First-principles data

We ran phonons alone in r2SCAN, at 300 K on CaIrGeH (space group P4/nmm) and found that its electron mean free path λ at 300 K (r2SCAN) is 10.8 nm.